First-principles data

| Crystal | Symmetry | Functional | Magnetic moment [μB per atom] |
|---|---|---|---|
| Li4Cd3ZnP4 | P-4m2 | DFT-r2SCAN | 0.00 |